Computed values

| Compound | Symmetry | System | Theory | Remark | Result | experimental value |
|---|---|---|---|---|---|---|
| Co₃IrIn₈ intermetallic | #89 | - | PBEsol | - | volume per atom 19 Å³ per atom | - |
| potassium manganese chloride (KMnCl₃) | #127 | (101) slab, 8.1-Å-thick slab | SCAN+rVV10 | not the ground state | E_vac − E_VBM 6.9 eV | - |
| cobalt manganese sulfide (CoMnS₃) | #11 | (100) slab, 11.3-Å-thick slab | WC | - | net spin moment 0.5 Bohr magnetons per atom | - |
| AuBaSbSe₃ | #11 | phosphorus-on-antimony substitution (P_Sb), sublattice concentration 1/4 | PBEsol | - | density of electronic states g(E) within roughly 0.4 eV on either side of the Fermi level 0.116 states/eV per atom | - |
| lanthanum iridium telluride (La₆IrTe₂) | #157 | neutral tellurium vacancy (V_Te), 27-atom host supercell | PBEsol | - | density of electronic states g(E) within roughly 0.4 eV on either side of the Fermi level 1.106 states/eV per atom | - |
| scandium molybdenum carbide (ScMoC₂) | #194 | (11-20) slab, 6.2-Å-thick slab | r2SCAN | - | electron work function 3.7 eV | - |
| Ta₇Ir₆ intermetallic | #166 | (10-11) slab, 13.4-Å-thick slab | HSE03 | - | computed band gap 0.0 eV | - |
| LaYGa2 | P4/mmm | (110) surface, 10.2 Å film | optPBE-vdW | doubtful: it includes the strain energy of another functional's geometry | E_surf 1.0 J m-2 | - |
| yttrium hafnium zirconium nitride (YHf₂Zr₃N₆) | #2 | neutral zirconium-on-hafnium antisite defect (Zr_Hf), 36-atom host supercell | HSE06 | - | density of electronic states g(E) within roughly 0.4 eV on either side of the Fermi level 0.258 states/eV per atom | - |
| zirconium tin sulfide (ZrSn₄S₁₀) | #12 | 2D slab, number of layers: 1 | rVV10 | - | electron affinity χ 5.9 eV | - |
| BaMnFeAs2 | I-4m2 | (100) surface, 7.9 Å film | PBEsol+DMFT | - | max. long-lived d moment (PM state) 3.632 μB; largest instantaneous d-shell magnetic moment 3.762 μB | - |
| WMo3S4Te4 | P-6m2 | - | r²SCAN+rVV10 | - | lattice parameter a 3.339 Å; length of lattice vector c 26.74 Å | - |
| BaLa₄Mg intermetallic | #123 | - | PBEsol | - | density of electronic states g(E) within roughly 0.4 eV on either side of the Fermi level 1.326 states/eV per atom | - |
| Zr3Pd4SbPAs2 | Fmm2 | - | PBEsol | - | mh* (harmonic average over directions) 0.412 m_e; excess enthalpy over a mechanical mixture of I-42m Zr₃Pd₄Sb₂As₂ and I-42m Zr₃Pd₄P₂As₂ 8.534 meV/atom | - |
| Ba₃In₂Sn₃ intermetallic | #11 | aluminum-on-tin substitution (Al_Sn) (9-fold site), sublattice concentration 1/12 | PBEsol | - | substitution energy 1.1 eV | - |
| ZnCuAgY₃Mg₃ | #174 | neutral magnesium-on-yttrium antisite defect (Mg_Y), 27-atom host supercell | r²SCAN+D3(BJ)-ATM | - | density of electronic states g(E) within roughly 0.4 eV on either side of the Fermi level 0.723 states/eV per atom | - |
| Sc2GaF9 | P-3m1 | - | PET-MAD-S 1.6 (machine-learned potential) | - | Hill-averaged shear modulus GH 46.46 GPa; E_VRH 121.1 GPa; ω_max(Γ) of the simulation cell 673.8 cm⁻¹; excess enthalpy over a mechanical mixture of Pm-3m ScF₃ and Pm-3m GaF₃ -4.612 meV/atom; polycrystalline Poisson's ratio ν (Hill average) 0.303; polycrystalline longitudinal sound velocity 7.422 km s⁻¹ | - |
| Ce3UB3C5 | Pmm2 | - | r2SCAN | - | theoretical density 8.118 g/cm³; ⟨dNN⟩ 1.821 Å; lattice parameter a 3.348 Å; length of lattice vector b 3.769 Å; length of lattice vector c 12.17 Å; U–neighbour distance averaged over the 11 closest atoms 2.657 Å | - |
| PuSe | Pm-3m | neutral Se vacancy, 32-atom cell, Se-rich | PET-OMat-S (machine-learned potential) | - | E_f 3.6 eV | - |
| lead sulfide (PbS₂) | #58 | (001) slab, 10.9-Å-thick slab | HISS | - | computed minimum direct energy gap 1.124 eV | - |
| WIrCo₂ intermetallic | #63 | (001) slab, 8.3-Å-thick slab | PBEsol | - | electron work function 5.3 eV | - |
| Sr₂CaPt₇Al₂ intermetallic | #12 | - | r2SCAN | - | density of electronic states g(E) within roughly 0.4 eV on either side of the Fermi level 0.379 states/eV per atom | - |
| Ba4Pt4Ga6SnPb | P1 | - | r2SCAN | - | Pb–neighbour distance averaged over the 6 closest atoms 2.954 Å | - |
| CdGeBr₄ | #12 | 2D slab, 2L | r²SCAN+rVV10 | - | ⟨dNN⟩ 2.795 Å; thickness excluding van der Waals radii 9.543 Å; mean interlayer distance 6.336 Å | - |
| Ti₂Ru₃Ni₂Al₃ intermetallic | #12 | (100) slab, 11.9-Å-thick slab | r2SCAN | - | E_surf 2.4 J m-2 | - |
| lanthanum scandium rhodium silicide (LaScRhSi₂) | #119 | - | LDA | doubtful: it includes the strain energy of another functional's geometry | E_f -0.9 eV/atom | - |
| MnFe₂Ni₃ intermetallic | #129 | (100) slab, 7.0-Å-thick slab | r2SCAN | - | net spin moment 2.1 Bohr magnetons per atom | - |
| Ti₂WAl intermetallic | #123 | gallium-on-aluminum substitution (Ga_Al), sublattice concentration 1/8 | r2SCAN | - | lattice parameter a 3.249 Å; length of lattice vector c 6.087 Å; average of the 14 shortest interatomic distances from the doping site 2.964 Å; relative change in volume per atom -0.239 % | - |
| yttrium sulfide (YS₂) | #12 | - | HSE06 | - | lattice parameter a 8.796 Å; length of lattice vector b 4.295 Å; length of lattice vector c 7.286 Å; theoretical density 3.710 g/cm³; ⟨dNN⟩ 2.505 Å; β angle of the conventional unit cell 95.50 ° | YS2 (phase not stated): density = 4.35 g/cm³ (x-ray) |
| SnGe₃STeSe₂ | #6 | - | SevenNet-l3i5 (machine-learned potential) | - | E_f -0.2 eV/atom | - |
| CoPt₄Cu₃ intermetallic | #1 | - | PBEsol+DMFT | - | max. long-lived d moment (PM state) 1.421 μB; largest instantaneous d-shell magnetic moment 1.804 μB; quasiparticle mass enhancement factor m*/mb 2.206 | - |
| HfNb2Mo | P4/mmm | (110) surface, 6.8 Å film | TM | - | electron work function 4.6 eV | - |